Calculated properties

According to r2SCAN+rVV10, the reaction Hf(NMe2)4 → HfC6H18N3* + C2H6N(H)* (in which the surface's O-H bond parts, with what it took from the surface in brackets; Hf(NMe2)4 = tetrakis(dimethylamido)hafnium) on hydroxylated monoclinic HfO2(-111) slab with a terminal OH density of 2.3 nm⁻² and a bridging OH density of 2.3 nm⁻² (1.31 nm² cell) has a dTS(N–H) of the bond formed in the reaction of 1.47 angstrom, a dTS(O–H) of the bond cleaved in the reaction of 1.08 angstrom and a lower bound on the imaginary frequency of the transition state of 282 cm^-1.